{"formula": "adsorbate-free Cu(111)", "case": "surface Cu atom (bonded to H and 9 Cu, and to Si of the adsorbate; 0.1 Å above the adsorbate-free surface's top heavy atom) beside reacted SiH2Br2 (split into BrH2Si (on Cu) and Br (on Cu)), surface coverage 1.14 nm⁻²", "xc": "r2SCAN on r2SCAN+rVV10 geometries", "remark": "other products may be lower", "Bader charge on Cu in the ground state [e]": 0.05, "Bader charge of Cu with the core hole (hole charge included) [e]": 0.56}